Computed values

According to PBEsol, Cs2SeI4 (I4/mmm, no. 139) has a static dielectric constant κ of 7. At the PBEsol level, Li3SH (Pm-3m, no. 221) shows a static dielectric constant κ of 19. According to PBEsol, Zr4Rh4Bi3Sb (P-43m) (remark: doubtful) has a static dielectric constant κ of 25. At the r²SCAN level, HgNaSbS4 (I-4, no. 82) (keeping the NaHgPS4 lattice) shows a static dielectric constant κ of 11. At the PBEsol level, AlBN2 (R3m, no. 160) shows a static dielectric constant κ of 10. At the r²SCAN level, TlNaSe2S (Cm, no. 8) (remark: doubtful) shows a static dielectric constant κ of 17. At the PBEsol level, radium strontium palladium oxide (RaSrPd2O6) (P3m1, no. 156) shows a static dielectric constant κ of 16. At the r²SCAN level, La2MgSiO6 (I4/m, no. 87) shows a static dielectric constant κ of 25. According to r²SCAN, sodium aluminum indium iodide (Na4AlInI6) (C2/m, no. 12) has a static dielectric constant κ of 18. At the PBEsol level, Ti2Pt2InSb (I-42d) (remark: doubtful) shows a static dielectric constant κ of 27. According to r²SCAN, RbNaZnS2 (C2/c) has a static dielectric constant κ of 9. At the r²SCAN level, wurtz-stannite ZnAg2SiS4 ((001) biaxial strain, ε = -2%) shows a static dielectric constant κ of 8. According to PBEsol, LuNaPo2 (R-3m, no. 166) (+2.4% strain applied along the [11-20] axis) (remark: doubtful) has a static dielectric constant κ of 18. At the AM05 level, BeO (P42/mnm) (+4.5% biaxial strain in the (110) plane) shows a static dielectric constant κ of 8. As measured, unstrained BeO (P63mc) has a static permittivity of 6.5 (ceramic, at 1 MHz). At the r2SCAN+D3(BJ)-ATM level, francium lutetium silver bromide (Fr2LuAgBr6) (Fm-3m, no. 225) (+0.75% strain applied along the [110] axis) shows a static dielectric constant κ of 9. At the PBEsol level, cesium beryllium chloride (CsBeCl3) (Cmc2_1, no. 36) shows a static dielectric constant κ of 6.